{"formula": "Sc3Ga2N5", "sg": "I-4m2", "case": "-3.6% biaxial strain in the (001) plane, other dimensions held", "xc": "r2SCAN", "theoretical smallest direct gap [eV]": 2.272}